Simulation summary

Compound, Symmetry, Case, Theory, Remark, Calculated energy band gap [eV], lab value
cubic BaTiO3, Pm-3m, at 4 GPa, PW91, -, 1.77, "BaTiO3 (Pm-3m) at ambient pressure: band gap = 3.41 eV (thermal gap from high-temperature equilibrium conductivity (above 600 C), conductivity minimum vs PO2)"
cubic HfO2, Fm-3m, at 12 GPa, RPBE, -, 3.99, HfO2 (phase not stated) at ambient pressure: band gap = 6.0 eV
LaYLu2O6, Pm, "+2% uniaxial strain along [100], other dimensions held", PBEsol, -, 3.50, -
GeSi5, P3m1, +0.75% biaxial strain in the (0001) plane, GW (G0W0 from PBE), -, 0.98, -
gamma-cuprous iodide, F-43m, -, PBE, -, 1.08, band gap = 2.95 eV (298 K)
zinc-blende aluminum monophosphide, -, +1.5% shear strain between [110] and [001], GW (G0W0 from PBE), -, 2.26, unstrained AlP (F-43m): band gap = 2.5 eV (0 K)
PF4Br, P4/nmm, -, HSE06@PBE, -, 3.78, -
Cs2ZrBr3I3, R3m, +2% biaxial strain in the (0001) plane, r²SCAN, -, 2.40, -
Pb2SnO3, P21/m, -2.4% uniaxial strain along [100], HSE06@PBE, -, 0.95, -
ordered W0.5Mo0.5O3, P21/m, +3% biaxial strain in the (001) plane, GLLB-SC, -, 3.41, -
WMoSe3Te, -, "sheet, -0.75% uniaxial strain in its plane, at right angles to a shortest lattice vector", HSE06@PBE, -, 1.82, -
K3Sb, P63/mmc, -, PBEsol0, -, 1.64, band gap = 1.1 eV (α)
Zn2PCl, P3m1, +1.5% biaxial strain in the (0001) plane, HSE06, -, 0.48, -
Pb4SnSe5, I4/mmm, +2.25% shear strain between [100] and [001], PBEsol, -, 0.00, -
CaMgHfGe2, Cmmm, +2% biaxial strain in the (001) plane, PBE, -, 0.00, -
SnSb2S2Te2, R3m, -, HSE06, "doubtful: the step to a band edge, which was taken from another method's bands, may not hold here", 0.30, -